Computed values

Crystal, System, Functional, Remark, Shortest nonbonded distance from adsorbate As to surface H [Å], Largest change in As-H bond length on adsorption [Å]
"AsH3 at the CH3-terminated Si(111) surface, one CH3 per topmost Si", "non-dissociative adsorption, θ = 0.87 nm⁻²", r2SCAN+rVV10, -, 3.11, 0.002
AsH3 adsorbed on amorphous SiO2 with 4.1 Si-CH3 per nm², "coverage 0.69 per nm², intact", r2SCAN+rVV10, "one small patch, and a learned potential made the glass", 3.05, -0.003